PBE gives SrMnNO2 (P4/mmm) a heat of formation of -1.47 eV/atom. SevenNet-l3i5 (machine-learned potential) predicts that Ru3Co3Al2 (P-6m2) has a heat of formation of -0.14 eV/atom.